Calculated properties

Crystal, Symmetry, Case, Theory, Remark, Result
Cd3O2S, "Cc, no. 9", holes, HSE06+SOC, -, largest ratio of power factor to scattering time at 300 K 7.6 ×10¹⁰ W/(m K² s); largest ratio of power factor to scattering time at 600 K 24 ×10¹⁰ W/(m K² s); largest ratio of power factor to scattering time at 900 K 36 ×10¹⁰ W/(m K² s)
Sb2AsS2, "C2/m, no. 12", electrons, r2SCAN+SOC, "The undoped crystal's own electrons and holes change the coefficient by 10 μV/K or more up to 10¹⁸ per cm³ at 600 K and up to 10¹⁹ at 900 K, and the second set's often at heavier doping and lower temperature too. Those values hang on the gap, and on giving electrons and holes the same relaxation time. r2SCAN usually makes a gap too narrow. HSE06 gives these bands a gap of 0.59 eV", largest ratio of power factor to scattering time at 300 K 10 ×10¹⁰ W/(m K² s); largest ratio of power factor to scattering time at 600 K 31 ×10¹⁰ W/(m K² s); largest ratio of power factor to scattering time at 900 K 54 ×10¹⁰ W/(m K² s)
MoO3, Pc, holes, HSE06+SOC, -, largest ratio of power factor to scattering time at 300 K 8.3 ×10¹⁰ W/(m K² s); largest ratio of power factor to scattering time at 600 K 16 ×10¹⁰ W/(m K² s); largest ratio of power factor to scattering time at 900 K 23 ×10¹⁰ W/(m K² s)
Hg2SnSe4, "I-4, no. 82", electrons, r2SCAN+SOC, "The undoped crystal's own electrons and holes change the coefficient by 10 μV/K or more up to 10¹⁸ per cm³ at 900 K, and the second set's often at heavier doping and lower temperature too. Those values hang on the gap, and on giving electrons and holes the same relaxation time. r2SCAN usually makes a gap too narrow. HSE06 gives these bands a gap of 0.91 eV", largest ratio of power factor to scattering time at 300 K 1.1 ×10¹⁰ W/(m K² s); largest ratio of power factor to scattering time at 600 K 2.9 ×10¹⁰ W/(m K² s); largest ratio of power factor to scattering time at 900 K 5.4 ×10¹⁰ W/(m K² s)
alpha-SrSiO3, C2/c, electrons, r2SCAN+SOC, -, largest ratio of power factor to scattering time at 300 K 2.9 ×10¹⁰ W/(m K² s); largest ratio of power factor to scattering time at 600 K 7.9 ×10¹⁰ W/(m K² s); largest ratio of power factor to scattering time at 900 K 14 ×10¹⁰ W/(m K² s)
Sr4P2Te, "Fd-3m, no. 227", holes, HSE06+SOC, -, largest ratio of power factor to scattering time at 300 K 11 ×10¹⁰ W/(m K² s); largest ratio of power factor to scattering time at 600 K 13 ×10¹⁰ W/(m K² s); largest ratio of power factor to scattering time at 900 K 15 ×10¹⁰ W/(m K² s)
Hg4Te2SeS, I-42m, holes, HSE06+SOC, -, maximum power factor divided by relaxation time at 300 K with a Seebeck coefficient magnitude of at least 100 μV/K 3.1 ×10¹⁰ W/(m K² s); maximum power factor divided by relaxation time at 600 K with a Seebeck coefficient magnitude of at least 100 μV/K 14 ×10¹⁰ W/(m K² s); maximum power factor divided by relaxation time at 900 K with a Seebeck coefficient magnitude of at least 100 μV/K 31 ×10¹⁰ W/(m K² s)
Ba3Sr3As4P2, "P-62m, no. 189", electrons, r2SCAN+SOC, "The undoped crystal's own electrons and holes change the coefficient by 10 μV/K or more up to 10¹⁸ per cm³ at 600 K and up to 10¹⁹ at 900 K, and the second set's often at heavier doping and lower temperature too. Those values hang on the gap, and on giving electrons and holes the same relaxation time. r2SCAN usually makes a gap too narrow. HSE06 gives these bands a gap of 0.87 eV", largest ratio of power factor to scattering time at 300 K 6.6 ×10¹⁰ W/(m K² s); largest ratio of power factor to scattering time at 600 K 25 ×10¹⁰ W/(m K² s); largest ratio of power factor to scattering time at 900 K 46 ×10¹⁰ W/(m K² s)